crystal & symmetry & case & functional & result & measured \\
\hline
La-Rh-Zn compound LaRh$_3$Zn$_2$ & P6/mmm & - & DFT-r2SCAN & volume per atom 17.3 Å³ per atom & - \\
Ca$_2$Sn$_3$O$_8$ (calcium tin oxide) & P6$_3$mc & - & DFT-HSE06 & calculated bandgap energy 3.92 eV & - \\
Sr$_{12}$Al$_{14}$O$_{33}$ (S12A7) & P1 & - & PBE0 & magnetic moment 0.00 μB per atom & - \\
gamma-magnesium hydride & - & - & DFT-r2SCAN & formation energy per atom -0.26 eV/atom & MgH2 (TiO2 type, P42/mnm): formation enthalpy -17.79 kcal/mol \\
CrCoSi (chromium cobalt silicide) & Pnma & - & DFT-r2SCAN & proportion of the positive part of the thermal expansion coefficient α at 300 K cancelled by phonons with Grüneisen parameter γ < 0, from the r2SCAN functional 0.00 %; orientationally averaged coefficient of linear thermal expansion α$_L$ at 300 K from fully quasiharmonic r²SCAN calculations 9.2 ppm/°C & - \\
BiMg2O4 & C2/m & - & DFT-r2SCAN & shear elastic modulus 56 GPa; tensile modulus 145 GPa & - \\
CaAl$_2$As$_2$ (calcium aluminum arsenide) & R-3m & - & DFT-r2SCAN & maximum directional lattice thermal conductivity at 300 K from the Boltzmann transport equation with r2SCAN 14.77 W m-1 K-1; κ$_L$(isotopically pure)/κ$_L$(natural) − 1 (r2SCAN, 300 K) 0.56 % & - \\
Bi$_2$ScS$_4$Cl & C2/m & - & derived from AMSET without the carriers' screening of phonons (r2SCAN's bands fitted to HSE06's, with spin-orbit coupling), and from the phonons' Boltzmann equation (r2SCAN+rVV10) & peak n-type ZT at 300 K with the calculated lattice thermal conductivity 0.0309 & - \\
Sn5Te6 & R-3m & - & Boltzmann equation in r2SCAN+rVV10 & wave-like tunneling fraction of the lattice thermal conductivity at 300 K from the Boltzmann transport equation with r2SCAN 13.82 %; r2SCAN+vdW average phonon linewidth-to-frequency ratio at 300 K 1.9 % & - \\
Ca$_4$InO$_5$ (calcium indium oxide) & I4/m & wavelength: 633, thickness: 10 & PBEsol, from the optical spectrum & plasma frequency of the Drude term 2.17 eV & - \\
MgZnO2 & P3m1 & (11-20) surface & DFT-r2SCAN & valence band maximum below the vacuum level 5.83 eV & - \\
Ti3O3N2 & Cmcm & - & r2SCAN+U & shear elastic modulus 92 GPa; tensile modulus 239 GPa & - \\
Sc$_4$ZrO (scandium zirconium oxide) & C2/c & - & a calculation of the electrons' pair interaction (RPA screening on LDA's bands, with Morel-Anderson retardation) & renormalized Coulomb parameter μ* at a phonon frequency of 25 meV 0.14 & - \\
La-Y-Cu compound LaY$_5$Cu$_4$ & P4/mmm & - & DFT-r2SCAN & formation energy per atom -0.16 eV/atom & - \\
B3 beryllium telluride & - & - & r2SCAN+rVV10 & magnetic moment 0.00 μB per atom & - \\
Ti-Mo compound Ti$_3$Mo$_{13}$ & C2/m & - & r2SCAN+rVV10 & formation energy per atom -0.13 eV/atom & - \\